DFT results

Compound & Symmetry & System & Method & Remark & Result \\
\hline
SiH3SiH2 adsorbed on Mo(110) precovered with 10.7 F per nm² & - & 1.12 nm² cell & rev-vdW-DF2 & the layer rearranges into a higher form than its reference, and a lower one may exist; the layer has a lower arrangement that the search missed & shortest Si-Mo distance (adsorbate Si, surface Mo) 2.50 Å; shortest H-Mo distance (adsorbate H, surface Mo) 1.84 Å; max. Si-H bond length (adsorbate) 1.74 Å; Si-Si bond length of the adsorbed species 2.35 Å \\
gas-phase dissociative electron attachment e⁻ + ZnMe(StBu) → Zn(StBu)⁻ + CH3 & - & - & r2SCAN-D4//ωB97X-D3(BJ) & not checked against measurements & 0 K thermochemical limit for the reaction 1.34 eV \\
one Al atom on a free-standing trigonal-prismatic (1H) WS2 monolayer missing two adjacent S atoms from its upper face & - & adsorbed from above & r2SCAN+rVV10 & this method missed its lab check & signed height from the midplane of the layer, positive above 2.02 Å \\
gas-phase dissociative electron attachment e⁻ + TeCl(NHMe) → TeCl + NHMe⁻ & - & - & CCSD(T)//ωB97X-D3(BJ) & not checked against measurements & 0 K thermochemical limit for the reaction 1.78 eV \\
O_Ta in ε-TaN(10-11) (N termination, site depth 3.3 Å) & - & relaxed O position: off-site & rev-vdW-DF2 & this method missed its lab check on pure metals; metastable, as the impurity lies over 1 eV lower away from the site & formation energy of substitutional O on the Ta site relative to H2O(g) − H2(g) and Ta(s) 4.19 eV \\
bare NiAl(110) & - & As atom (in AsH; bonded to H, and to 2 Ni and 2 Al of the surface) of reacted AsH3 (split into AsH (on Al and Ni) and 2 × H (on Ni)), coverage 1.08 per nm² & PBEsol ΔSCF on r2SCAN+rVV10 geometries & its lab check passed, but had no case like this; its calibration, in a metal, may not carry over; other products may be lower & As 3d5/2 binding energy (referenced to the Fermi level, calibrated to one measured line) 41.07 eV \\
gold (Au) & Fm-3m & Cd_Au at the unstable stacking fault along the 1/6[11-2] slip path on (111) & RPBE on r2SCAN geometries & not checked against measurements & E_seg at the site nearest the fault plane, negative for binding -0.025 eV \\
α-cristobalite SiO2(101) surface with 4.9 single silanol groups per nm² & - & N atom (in a molecule with no bond to the surface; bonded to 2 C and Si; accepting an H bond from O) of intact adsorbed SiMe3(NMe2), θ = 0.61 nm⁻² & HSE06 ΔSCF on r2SCAN+rVV10 geometries & its lab check passed, but had no case like this & E_B(N 1s) (adsorbate-free surface E_vac = 0, calibrated to one experimental line) 404.39 eV \\
amorphous In-Ga-Zn-O (In:Ga:Zn = 4:1:1) & - & H atom (neighbours In at 1.86 Å (which has 4 O), In at 2.21 Å (5 O), In at 2.26 Å (4 O); nearest O at 2.46 and 2.70 Å) at an O vacancy holding two H (charge +2; as one H on metal and a hydroxyl; the missing O was bonded to 4 In; nearest metals In at 2.1 Å, In at 2.2 Å, In at 2.3 Å, In at 2.7 Å and In at 3.6 Å) & LAK on r2SCAN geometries & such values missed their lab check, which had only other elements; a learned potential made the glass; includes a lasting rearrangement of the glass & quadrupolar coupling C_Q(²H) 0.036 MHz; EFG asymmetry parameter η 0.52 \\
interfacial Bi at coincident Cu(111)/Ru(0001) & - & 1 solute per 0.72 nm², 13:12 surface unit cell match, twist angle 16.1°, Ru strain -2.7% and -2.7% & r²SCAN & not checked against measurements; an idealized interface, with no sites tried inside the Ru & segregation energy at the preferred site with respect to the substitutional position in bulk Cu (negative = exothermic) -0.39 eV \\
the reaction CHNH* → CH* + NH* on Ir(111) & - & - & harmonic transition-state theory on r2SCAN+rVV10//rev-vdW-DF2 & the same calculation in rev-vdW-DF2 missed its lab check on barriers & log10 k_fwd (s⁻¹) at 200 °C -1.5; log10 k_fwd (s⁻¹) at 300 °C 1.0; log10 k_fwd (s⁻¹) at 400 °C 2.8; log10 of the reverse rate constant in s⁻¹ at 300 °C, per site at unit coverages -5.4 \\
gas-phase dissociative attachment (e + SiCl(OH) → OH + SiCl⁻) & - & - & ωB97M-V//ωB97X-D3(BJ) & not checked against measurements & 0 K thermochemical limit for the reaction 4.26 eV \\
gaseous Ti(NH2)(NMe2) & - & name: amido(dimethylamido)titanium & ωB97M-V//ωB97X-D3(BJ) & not checked against measurements; a structure keeps a stray imaginary mode & IP_vert 6.07 eV; IE_ad 5.99 eV; AEA 0.40 eV \\
gas-phase reaction GeH3(NEt2) → GeH3 + NEt2 & - & - & r2SCAN-D4//PBE0-D3(BJ) & not checked against measurements & bond dissociation enthalpy, ΔH_298 259.7 kJ mol⁻¹ \\
gaseous OsI⁻ & - & quintet, anion of: osmium monoiodide & r2SCAN-D4//ωB97X-D3(BJ) & the triplet is spin-contaminated, so the true gap may differ much & spin-state splitting E_triplet − E_quintet (no ZPE) 0.64 eV \\
shorted metal-ferroelectric-metal structure of Pca2_1 HfO2(001) with B-terminated TiB2(0001) as top and bottom electrodes & - & 8 cation monolayers, single-domain state, abrupt contacts to AlB2-type TiB2 strained onto the film, P defined relative to centrosymmetric cubic fluorite & r2SCAN+rVV10 & not checked against measurements & P_z(film center)/P_z(bulk) 116 % \\